Within r²SCAN shifted to the HSE06 gap, potassium fluoroselenite (KSeO₂F) (space group P2₁/m, no. 11) is found to have a refractive index at 589 nm (at 55° from c) of 1.56, a refractive index at 589 nm (at 35° from a) of 1.67 and a refractive index at 589 nm (along b) of 1.74.
KCdZn₂B₂O₆F (space group P-31c, no. 163) was studied in r²SCAN shifted to the HSE06 gap, where its refractive index at 589 nm (across c) equals 1.70 and its refractive index at 589 nm (along c) equals 1.62.
Rb7Au5O2 (space group Immm) was studied in r²SCAN shifted to the HSE06 gap, where its refractive index at 589 nm (along a) equals 2.27, its refractive index at 589 nm (along b) equals 2.24 and its refractive index at 589 nm (along c) equals 2.31.
Ca12Co7ScO24 (space group C2) was studied in r²SCAN+U shifted to the HSE06 gap, where its refractive index at 589 nm (at 35° from c) equals 2.35, its refractive index at 589 nm (along b) equals 2.47 and its refractive index at 589 nm (at 38° from a) equals 2.78.
the calcium titanium oxide CaTi₂O₅ (space group C2, no. 5) was studied in r²SCAN shifted to the HSE06 gap, where its refractive index at 589 nm (at 3° from a) equals 2.17, its refractive index at 589 nm (nearly perpendicular to the ab plane) equals 2.18 and its refractive index at 589 nm (along b) equals 2.26.
Within r²SCAN+rVV10 shifted to the HSE06 gap, CuC₁₀O₂N₂H₈S₂ (space group P-1, no. 2) is found to have a refractive index at 589 nm (at 37° from a) of 1.61, a refractive index at 589 nm (at 39° from b) of 2.09 and a refractive index at 589 nm (at 51° from c) of 2.27.
the potassium thallium zinc chloride KTlZnCl₆ (space group P312, no. 149) was studied in r²SCAN+rVV10 shifted to the HSE06 gap, where its refractive index at 589 nm (across c) equals 1.87 and its refractive index at 589 nm (along c) equals 1.82.
Within r²SCAN+U shifted to the HSE06 gap, Mg6NiCrO8 (space group P4/mmm) is found to have a refractive index at 589 nm (across c) of 1.83 and a refractive index at 589 nm (along c) of 2.24.
Within r²SCAN shifted to the HSE06 gap, the sodium strontium neptunium oxide Na₂Sr₃NpO₆ (space group C2/m, no. 12) is found to have a refractive index at 589 nm (along b) of 1.82, a refractive index at 589 nm (at 3° from a) of 1.83 and a refractive index at 589 nm (nearly perpendicular to the ab plane) of 1.87.
K2PdF4 (space group C2/m) was studied in r²SCAN shifted to the HSE06 gap, where its refractive index at 589 nm (at 39° from c) equals 1.48, its refractive index at 589 nm (at 40° from a) equals 1.57 and its refractive index at 589 nm (along b) equals 1.57.
Within r²SCAN+rVV10 shifted to the HSE06 gap, C₁₂H₆O₂S₂ (space group P2₁/c, no. 14) is found to have a refractive index at 589 nm (along b) of 1.73, a refractive index at 589 nm (at 8° from c) of 2.01 and a refractive index at 589 nm (nearly perpendicular to the bc plane) of 3.23.
C₁₆H₁₆N₆O₈ (space group C2, no. 5) was studied in r²SCAN+rVV10 shifted to the HSE06 gap, where its refractive index at 589 nm (at 7° from a) equals 1.59, its refractive index at 589 nm (along b) equals 1.85 and its refractive index at 589 nm (nearly perpendicular to the ab plane) equals 1.98.
the manganese plutonium iodide MnPuI₆ (space group P-31m, no. 162) was studied in r²SCAN+U+rVV10 shifted to the HSE06 gap, where its refractive index at 589 nm (across c) equals 2.30 and its refractive index at 589 nm (along c) equals 2.07.
the thallium lead iodide Tl₄PbI₆ (space group Pbam, no. 55) was studied in r²SCAN shifted to the HSE06 gap with spin–orbit coupling, where its refractive index at 589 nm (along a) equals 2.99, its refractive index at 589 nm (along b) equals 2.99 and its refractive index at 589 nm (along c) equals 2.98.
the barium indium selenide BaIn₂Se₄ (space group Cccm, no. 66) was studied in r²SCAN+rVV10 shifted to the HSE06 gap, where its refractive index at 589 nm (along a) equals 2.75, its refractive index at 589 nm (along b) equals 2.53 and its refractive index at 589 nm (along c) equals 2.53.
MoBi₂SbO₈ (space group Cmmm, no. 65) was studied in r²SCAN+U shifted to the HSE06 gap, where its refractive index at 589 nm (along a) equals 3.09, its refractive index at 589 nm (along b) equals 2.49 and its refractive index at 589 nm (along c) equals 2.74.
Within r²SCAN shifted to the HSE06 gap with spin–orbit coupling, the barium bismuth aluminum telluride Ba₂BiAlTe₅ (space group Cmc2₁, no. 36) is found to have a refractive index at 589 nm (along a) of 3.51, a refractive index at 589 nm (along b) of 3.55 and a refractive index at 589 nm (along c) of 3.65.
Hg₂CuBS₄ (space group I-4, no. 82) was studied in r²SCAN shifted to the HSE06 gap, where its refractive index at 589 nm (across c) equals 3.37 and its refractive index at 589 nm (along c) equals 2.98.
Within r²SCAN+rVV10 shifted to the HSE06 gap, RbPBr₃ (space group P-1, no. 2) is found to have a refractive index at 589 nm (at 36° from c) of 1.83, a refractive index at 589 nm (at 45° from b) of 2.02 and a refractive index at 589 nm (another way at 45° from b) of 2.12.
Within r²SCAN+rVV10 shifted to the HSE06 gap, P₂S₇ (space group P2₁/c, no. 14) is found to have a refractive index at 589 nm (at 18° from c) of 2.36, a refractive index at 589 nm (along b) of 2.36 and a refractive index at 589 nm (at 21° from a) of 2.72.
Within r²SCAN+rVV10 shifted to the HSE06 gap, KOH·4H₂O (space group P2₁/c, no. 14) is found to have a refractive index at 589 nm (at 33° from a) of 1.45, a refractive index at 589 nm (at 42° from c) of 1.47 and a refractive index at 589 nm (along b) of 1.47.
Within r²SCAN+rVV10 shifted to the HSE06 gap, scandium sesquiselenide (Sc₂Se₃) (space group R-3m, no. 166) is found to have a refractive index at 589 nm (across c) of 3.20 and a refractive index at 589 nm (along c) of 2.86.
MgNa₂Po₂ (space group Ibam, no. 72) was studied in r²SCAN shifted to the HSE06 gap with spin–orbit coupling, where its refractive index at 589 nm (along a) equals 2.85, its refractive index at 589 nm (along b) equals 2.81 and its refractive index at 589 nm (along c) equals 2.82.
the rubidium thallium thorium sulfide Rb₃TlTh₂S₆ (space group C2/m, no. 12) was studied in r²SCAN+rVV10 shifted to the HSE06 gap, where its refractive index at 589 nm (at 32° from c) equals 2.23, its refractive index at 589 nm (along b) equals 2.39 and its refractive index at 589 nm (at 47° from a) equals 2.47.